DFT results

With LAK + Landauer transport, we obtain for Ta at the Σ9 (221)[1-10] symmetric tilt grain boundary in fcc Rh (substituting for Rh, 2.31 solute atoms per nm²) (remark: the same calculation in r2SCAN missed its lab check on pure metals' clean boundaries; may not be converged) a solute-induced increase in specific grain boundary resistance of 0.116 fΩ m², an ASR (area-specific resistance) of 0.513 fΩ m², an average electron reflection coefficient of 53.8 % and an area-normalised Landauer conductance, G/A of 1.050 ×10¹⁵ S/m².
Calculations on polar o-phase Hf$_{0.5}$Zr$_{0.5}$O$_2$ (Pca21, No. 29) with S at an anion-site fraction of 1.56% (zero external stress, single Hf$_{16}$Zr$_{16}$O$_{63}$S SQS cell, concerted ferroelectric switching by O migration across the cation layers via Pbcm) with PBEsol (remark: not checked against measurements) yield a transition-state energy for polarization switching, relative to the initial polar state of 135.3 meV per formula unit, an energy difference between the reversed and initial states at fixed dopant positions of 0.7 meV per formula unit and a c-axis spontaneous polarization, half the polarization change on switching of 64.0 μC cm⁻².
Calculations on an O atom (bonded to 2 In and 1 Zn; to 2 In and 2 Zn without the defect; 3.93 Å from the defect) at interstitial H (charge -1; as a hydroxyl; nearest metals Zn at 2.4 Å, Zn at 2.4 Å, Zn at 2.5 Å, Zn at 2.8 Å and In at 2.9 Å) in amorphous phase of In-Ga-Zn-O with 1:1:2 cation stoichiometry with r²SCAN (remark: such values missed their lab check; a learned potential made the glass; it may ionize in a larger cell; metals trap two of the electrons, and in HSE06 such forms are almost never as stable as charge +1; includes a lasting rearrangement of the glass) yield a ¹⁷O quadrupole coupling constant (C_Q) of 3.29 MHz and an EFG asymmetry parameter η of 0.78.
With r²SCAN, we obtain for GaP (P6$_3$mc) (WZ, [0001] tension, other σ$_{ij}$ = 0) a lateral strain normal to both the tensile axis and [2$\bar{1}$$\bar{1}$0] at 1% elongation of -0.2 %, a lateral strain normal to both the tensile axis and [2$\bar{1}$$\bar{1}$0] at 2.5% elongation of -0.4 %, a lateral strain normal to both the tensile axis and [2$\bar{1}$$\bar{1}$0] at 5% elongation of -0.6 %, a lateral strain normal to both the tensile axis and [2$\bar{1}$$\bar{1}$0] at 7.5% elongation of -0.9 %, a lateral strain normal to both the tensile axis and [2$\bar{1}$$\bar{1}$0] at 10% elongation of -1.0 % and a lateral strain normal to both the tensile axis and [2$\bar{1}$$\bar{1}$0] at 12.5% elongation of -1.1 %.